DFT results

compound & symmetry & system & theory & result \\
\hline
chalcopyrite AgAlS$_2$ & - & Sc substitutional on Ag, on 1 of 8 sublattice sites & r²SCAN & unit-cell parameter a 5.752 Å; length of lattice vector c 10.35 Å; average distance from the dopant site to its 4 nearest neighbors 2.574 Å; relative change in volume per atom 0.835 % \\
intermetallic TiVCrMn & P4mm & - & r²SCAN & unit-cell parameter a 2.916 Å; length of lattice vector c 5.925 Å; mass density 6.781 g/cm^3; avg. NN distance r$_{NN}$ 2.510 Å \\